Simulation summary

DFT-LDA predicts that the zinc-blende AlAs (1 1 0) surface (6.1 Å thick film) has an E_surf of 0.96 J m-2. MACE-MPA-0+D3(BJ) (machine-learned potential) gives the KBrF₆ (11-20) surface (R-3) (7.6 Å thick film) an E_surf of 0.13 J m-2. PBE+D3(BJ) gives the Al₃Ga₂As₄Sb (11-20) surface (R3m) (8.3 Å thick film) (remark: doubtful: it includes the strain energy of another functional's geometry) an E_surf of 0.80 J m-2. PET-OMat-S (machine-learned potential) predicts that the FeB-type TiSi (1 0 0) surface (6.5 Å thick film) has an E_surf of 2.27 J m-2. GGA-PBEsol predicts that the AlCuNi (1 0 0) surface (Imm2) (6.9 Å thick film) (remark: doubtful: it includes the strain energy of another functional's geometry) has an E_surf of 2.14 J m-2. GGA-PBEsol predicts that the NbTiO₄ (1 0 0) surface (I-4m2) (5.9 Å thick film) has an E_surf of 0.80 J m-2. WC predicts that the B2 CsBr (1 1 0) surface (15.0 Å thick film) (remark: doubtful: it includes the strain energy of another functional's geometry) has an E_surf of 0.14 J m-2. PET-OMat-S+D3(BJ) (machine-learned potential) predicts that the Ba₂OS (11-20) surface (R-3m) (8.3 Å thick film) has an E_surf of 0.57 J m-2. GGA-PBEsol gives the (10-10) surface of In6SbAs2P3 (P31m) (19.5 Å film) (remark: doubtful: it includes the strain energy of another functional's geometry) an E_surf of 0.49 J m-2. PET-OMat-S (machine-learned potential) predicts that the Mg₄SeTe₃ (0 1 0) surface (Cm) (9.0 Å thick film) has an E_surf of 0.28 J m-2. GGA-PBE gives the CoPdOSe (11-20) surface (R3m) (7.9 Å thick film) an E_surf of 0.41 J m-2. GGA-PBEsol gives the C11b MoSi₂ (0 0 1) surface (7.8 Å thick film) an E_surf of 2.58 J m-2. DFT-LDA gives the (10-10) surface of hcp Ru (P63/mmc) (11.6 Å film) an E_surf of 3.56 J m-2. PET-OMat-S (machine-learned potential) predicts that the In₂SeS (1 0 0) surface (Pmn2₁) (4.0 Å thick film) has an E_surf of 0.20 J m-2. revPBE predicts that the CoTa₂ (1 0 1) surface (I4/mcm) (7.7 Å thick film) (remark: doubtful: it includes the strain energy of another functional's geometry) has an E_surf of 2.91 J m-2. MACE-MPA-0 (machine-learned potential) gives the hcp La (0001) surface (P6₃/mmc) (6.0 Å thick film) an E_surf of 0.51 J m-2.